Simulation summary

Compound & System & Functional & Remark & Transition level above valence band of amorphous In3GaZn2O8 (+2/+1) [eV] \\
\hline
indium interstitial near the heterointerface of an amorphous HfO$_2$ film on amorphous In$_3$GaZn$_2$O$_8$ & 5.3 Å into the amorphous HfO2 from interface 1, bonded to 6 O at charge +3, bonded to 1 Hf + 4 O at charge +1 & TASK & one site in one model; a metastable level in HSE06; includes a wider rearrangement of the stack; the defect moves or rebonds away from this site; not converged with the cell's size; the same calculation in HSE06 missed its lab check & 1.20 \\